Computed values

Within r2SCAN+rVV10, the reaction N-H* + MoO2Cl2 → N-MoOCl2(OH)* on 2×1 reconstruction of Si(100) with one NH2 and one H coadsorbed on each dimer and NH2 at the same end of every dimer in a row (1.18 nm² cell) (remark: other bonds change too) is found to have a newly formed H-O bond length in the product of 0.97 Å and a newly formed Mo-N bond length in the product of 2.01 Å.
The reaction Ru(EtCp)* + H2 → RuH(EtCp)* + H* (with that H on an atom that held the fragment) on hydroxylated monoclinic ZrO2(-111), with 4.5 bridging OH per nm², carrying the product of O-H* + Ru(EtCp)(NC4H4) → O-Ru(EtCp)* + pyrrole (1.33 nm² cell) was studied in r2SCAN+rVV10 (remark: the precursor's own reaction is doubtful), where its newly formed H-O bond length in the product equals 0.96 Å and its newly formed Ru-H bond length in the product equals 1.73 Å.
Within r2SCAN+rVV10, the reaction Ru(cymene)(chd·H)* + H2 → RuH(cymene)(chd·H)* + H* (with that H on an atom that held the fragment) on a-Ta2O5 (4.7 OH nm⁻²) bearing O-Ru(cymene)(chd·H)* from O-H* + Ru(cymene)(chd) → O-Ru(cymene)(chd·H)* (1.27 nm² cell) (remark: a product has no bond to the surface, and might desorb; one patch of a glass that a learned potential made; other bonds change too; the slab has a lower form) is found to have a newly formed H-O bond length in the product of 0.98 Å and a newly formed Ru-H bond length in the product of 1.61 Å.